* Q³ α-cristobalite SiO2(101) surface (4.9 SiOH nm⁻²), band of the rock of CH3 bonded to In (the lower in wavenumber of 2 such; 2 modes per cell) at the reacting site after the step Hf-O-H* + InMe3 → Hf-O-InMe2* + CH4 (earlier: HfCl4 binds at O-H and loses Cl as HCl, then H2O replaces the grafted group's Cl with OH, releasing HCl (three times)), supercell cross-section 1.6 nm²: r2SCAN+rVV10 (remark: such values missed their lab check in r2SCAN+rVV10; the product may have lower forms; less sure, as it couples to atoms that were held) harmonic wavenumber (intensity-weighted mean) 692 cm-1, harmonic wavenumber with D in place of H 522 cm-1